{"formula": "AlN(10-10), with one NH2 on each top Al and one H on each top N", "case": "loss peak (mostly the symmetric N-H stretch of weakly hydrogen-bonded NH2 bonded to Al) in the infrared difference spectrum (after less before, reacting groups only, field normal to the surface, 20 cm-1 line width) of the step N-H* + HfCl4 → N-HfCl3* + HCl, 0.9 nm² cell", "xc": "r2SCAN+rVV10", "remark": "not checked against measurements; noisy force constants; the product may have lower forms", "IR intensity loss per cell (equivalent single line of the same peak height) [km/mol]": 1.5}
{"formula": "slab model of the monoclinic Hf₀.₅Zr₀.₅O₂ (1̄11) surface (P21/c, free-standing, 6 cation layers)", "case": "Hf and Zr planes in alternation, bare slab, 2 Lu substituted for Hf and 1 O vacancy per 44 Å² cell, dopants at mid-thickness", "xc": "r2SCAN+rVV10", "remark": "not checked against measurements", "avg. effective CN of Lu": 6.35, "mean Lu bond distance [Å]": 2.206, "mean Lu Bader charge [e]": 2.12, "shortest interatomic distance d(Lu–Lu) [Å]": 4.03, "smallest separation between lutetium and a vacant oxygen site [Å]": 2.22, "average change in bond vectors far from the dopants [Å]": 0.07}